Calculated properties

When MgZn2F6 (P-31m, trigonal) is calculated with mTASK, the effective mass of electrons is 0.58 mₑ.

When CSe2 (P42/mnm, tetragonal) is calculated with GLLB-SC, the effective mass of electrons is 1.40 mₑ.